Relaxed structures from a DFT study of the aqueous cleavage of the Sn-O bond of Sn(OH)3-OSn(OH)3 (a cluster model of SnO2) by HF2⁻; no further explicit waters

They can include metastable forms and fragments. Learned potentials proposed many of the starting structures.

An intermediate (2 F, 7 H, 7 O and 2 Sn atoms, charge -1, singlet), relaxed in B3LYP-D4 in a continuum of water:
18
pbc="F F F"
O -1.237 -0.387 -1.991
Sn 0.527 -0.931 -1.236
O 0.904 -2.792 -0.598
O 1.843 0.525 -0.75
O -0.288 -0.485 0.76
Sn -1.069 1.374 1.436
O 1.225 -1.293 -3.107
O -1.314 0.704 3.291
O 0.445 2.417 0.709
F -2.033 3.048 1.96
F -2.519 1.013 0.118
H -1.802 0.041 -1.318
H 0.562 -2.954 0.296
H 2.384 0.772 -1.518
H 0.246 -0.91 1.453
H -0.984 -0.204 3.388
H 1.031 1.814 0.185
H 2.079 -1.753 -3.08
